{"compound": "LaAgF₄", "space_group": "P4/mmm", "method": "r2SCAN meta-GGA", "remark": "doubtful", "hole effective mass (harmonic mean over directions) [m0]": 7.120}
{"compound": "PtSnS", "space_group": "Pca2₁", "method": "r2SCAN meta-GGA", "remark": "doubtful", "hole effective mass (harmonic mean over directions) [m0]": 0.397}
{"compound": "Cs₂Pt₂NiSe₄", "space_group": "Fmmm", "method": "r2SCAN+rVV10", "hole effective mass (harmonic mean over directions) [m0]": 1.021}
{"compound": "YHBrI", "space_group": "P-3m1", "method": "HISS+SOC", "remark": "doubtful: differences from other cells or methods may come from unequal k-meshes, smearings or other settings", "hole effective mass (harmonic mean over directions) [m0]": 1.092}
{"compound": "MgCd4Se2Te3", "space_group": "R3m", "method": "BEEF-vdW", "hole effective mass (harmonic mean over directions) [m0]": 0.236}
{"compound": "SrGaNbO₅", "space_group": "C2/c", "method": "r2SCAN meta-GGA", "hole effective mass (harmonic mean over directions) [m0]": 2.656, "median photon energy of the optical transitions [eV]": 8.042}
{"compound": "Sr₃CaO₄", "space_group": "Pm-3m", "method": "HSE12", "hole effective mass (harmonic mean over directions) [m0]": 0.871}
{"compound": "Mg₄Ac₄Ge₄IBr₃", "space_group": "Pm", "method": "rev-vdW-DF2", "hole effective mass (harmonic mean over directions) [m0]": 0.542, "ΔH_mix relative to MgAcGeBr (R-3m) and MgAcGeI (R-3m) [meV per atom]": 1.904}
{"compound": "CuIrS₂", "space_group": "P2₁/m", "method": "vdW-DF2", "remark": "doubtful", "hole effective mass (harmonic mean over directions) [m0]": 0.816}
{"compound": "SrZnBiH", "space_group": "P3m1", "method": "GLLB-SC", "hole effective mass (harmonic mean over directions) [m0]": 0.064}
{"compound": "TiSnPtS6", "space_group": "R3", "method": "r2SCAN+D3(BJ)", "hole effective mass (harmonic mean over directions) [m0]": 1.039}
{"compound": "AlGa₃PAs₂Sb", "space_group": "P1", "method": "mTASK", "hole effective mass (harmonic mean over directions) [m0]": 0.195}